Computed values

crystal; symmetry; system; theory; remark; result
hafnium(IV) oxide; P4_2/nmc, no. 137; K in an interstitial position (K_i); DD-RSH-CAM; this charge state isn't settled; "distance from the K atom to its nearest neighbour, O (charge +1) 2.31 Å; distance from the K atom to its nearest neighbour, O (charge 0) 2.32 Å; distance from the K atom to its nearest neighbour, O (charge -2) 2.34 Å"
YAG (yttrium aluminium garnet); -; K replacing Al (KAl), site 16a, first coordination shell 6 × O, average site–O distance 1.92 Å; DD-RSH-CAM; -; "distance from the K atom to its nearest neighbour, O (charge +3) 2.34 Å; displacement of the K atom from the lattice site (charge +3) 0.65 Å; distance from the K atom to its nearest neighbour, O (charge +2) 2.33 Å; displacement of the K atom from the lattice site (charge +2) 0.60 Å; distance from the K atom to its nearest neighbour, O (charge 0) 2.34 Å; displacement of the K atom from the lattice site (charge 0) 0.13 Å"
bixbyite scandium sesquioxide; -; K in an interstitial position (K_i); r²SCAN; -; distance from the K atom to its nearest neighbour, O (charge 0) 2.31 Å
rutile germanium(IV) oxide; P4_2/mnm, no. 136; K in an interstitial position (K_i); HSE; -; distance from the K atom to its nearest neighbour, O (charge +1) 2.15 Å
hexagonal lanthanum sesquioxide; -; K replacing La (KLa); HSE; this charge state isn't settled; "distance from the K atom to its nearest neighbour, O (charge +2) 2.44 Å; displacement of the K atom from the lattice site (charge +2) 0.24 Å; distance from the K atom to its nearest neighbour, O (charge +1) 2.49 Å; displacement of the K atom from the lattice site (charge +1) 0.55 Å; distance from the K atom to its nearest neighbour, O (charge 0) 2.42 Å; displacement of the K atom from the lattice site (charge 0) 0.24 Å"